Substitutional S (S(Si)) in diamond cubic elemental silicon (charge state +1, 1 unpaired electron, free-carrier scattering neglected, defect concentration 1 × 10²⁰ cm⁻³) was studied in HSE06 (partly with r²SCAN force constants) + T-matrix and Boltzmann transport (remark: the same calculation in r2SCAN missed its lab check on dopants that give free carriers; leaves out scattering by the defect's spin or reorientation; from a small supercell, whose images affect the defect strongly), where its κph at 300 K for a 20 nm phonon-boundary scattering length equals 13.3 W m-1 K-1, its κph at 300 K for a 100 nm phonon-boundary scattering length equals 23.9 W m-1 K-1 and its κph at 300 K for a 1000 nm phonon-boundary scattering length equals 33.5 W m-1 K-1.